According to r2SCAN+rVV10, Th2SbAsN2 (P-4m2) has a solar absorptance αs (flat surface) of 42 %, a LSPR quality factor −ε′/ε″ (λ = 633 nm) of 1.10 and a reflectivity at 633 nm of 64 %. According to r2SCAN+rVV10, Ti2CS MAX phase has a solar absorptance αs (flat surface) of 47 %, a LSPR quality factor −ε′/ε″ (λ = 633 nm) of 0.00 and a reflectivity at 633 nm of 50 %.